DFT results

beta-Ga₂O₃ (010) (clean surface), Cl atom (bonded to 2 Ga of the surface; one of 2 alike) of reacted Si2Cl6 (split into Cl4Si2 (on O) and 2 × Cl (on Ga)), coverage 0.73 per nm² by r2SCAN+rVV10 (remark: the surface is metastable, as it has a lower form; other products may be lower) → shortest bond length Cl-Ga (to the surface) 2.31 Å, longest bond length Cl-Ga (to the surface) 2.32 Å, height above the adsorbate-free surface's top heavy atom 1.6 Å